Computed values

Q: What does r2SCAN+rVV10 give for monoclinic Ba6BiAs2P (space group P2_1/c)?
A: The EFG V_zz (Bi) is 33.2 ×10²¹ V/m², the EFG asymmetry parameter η at the Bi site is 0.66, the abs(C_Q) for Bi is 338 MHz, the highest-frequency Bi NQR line is 54.3 MHz, the EFG V_zz (As) is -4.92 ×10²¹ V/m² and the EFG asymmetry parameter η at the As site is 0.76.